{"formula": "Ba2Pd3AuGe4", "sg": "P-4m2", "xc": "r2SCAN", "field gradient Vzz (Ba) [×10²¹ V/m²]": 0.80, "field gradient's asymmetry (Ba)": 0.63, "quadrupole coupling size (Ba) [MHz]": 4.59, "highest NQR line (Ba) [MHz]": 2.44}